Calculations on hexagonal Mg2Au4ZnPb (P63/mmc) with r²SCAN yield a bulk modulus K of 86 GPa.